ScCo2 (space group P63/mmc)
functional: DFT-r2SCAN
magnetisation μ0M in r2SCAN: 0.69 T

monoclinic FeOsCl8 (space group P2)
functional: DFT-r2SCAN
magnetisation μ0M in r2SCAN: 0.00 T